formula; space group; case; method; remark; energy of substitution [eV]
Sc4Al3N7; C2/m; Cd substituting for Al (site 1 of 2), 1 in 9; DFT-LDA; doubtful: it includes the strain energy of another functional's geometry; 5.52
LaPdHg; P31m; Zn substituting for Pd (next to 6 Hg and 3 La), 1 in 9; r²SCAN; -; 0.74
Ba2CuO3; Immm; As substituting for Cu, 1 in 5; GGA-PBEsol; -; -0.82
Sc3BPb; R-3m; As substituting for Pb, 1 in 7; HSE; doubtful: it includes the strain energy of another functional's geometry; -0.28
Rb2ZnTe2; Ibam; Se substituting for Te, 1 in 12; r²SCAN; -; -0.35
palmierite-type Ba3Nb2O8; -; Si substituting for O (2-fold site), 1 in 32; MACE-MPA-0 (machine-learned potential); -; 7.54
Rh3Co; P63/mmc; Pt substituting for Rh, 1 in 18; HSE; doubtful: it includes the strain energy of another functional's geometry; -1.24
Ti5V7; P-3m1; Ta substituting for Ti (next to 6 V), 1 in 15; r2SCAN+SOC; doubtful: it includes the strain energy of another functional's geometry; -0.45
Cu2Ti3O8; C2/m; Nb substituting for Ti (site 1 of 2), 1 in 6; WC; "not the ground state; doubtful: it includes the strain energy of another functional's geometry"; 0.27
Ga3N2P; Imm2; Te substituting for P, 1 in 5; PET-MAD-S 1.6+D3(BJ) (machine-learned potential); -; 1.59
FeRhNi6; P4/mmm; Co substituting for Fe, 1 in 4; vdW-DF2; doubtful: it includes the strain energy of another functional's geometry; 0.30
MgPd4In3; I4/mmm; Al substituting for Mg, 1 in 4; MACE-MPA-0 (machine-learned potential); -; 0.11
CoGa4Al; I4/mcm; Zn substituting for Al, 1 in 4; DFT-LDA; doubtful: it includes the strain energy of another functional's geometry; 0.47
NiSeO4; Cmcm; S substituting for Se, 1 in 6; GGA-PBEsol; -; -3.06
α-YC2; -; Se substituting for C, 1 in 16; MACE-MPA-0 (machine-learned potential); -; 1.09
Si2CGe; Pmm2; Sn substituting for Si (site 6 of 6), 1 in 24; GGA-PBEsol; -; 1.19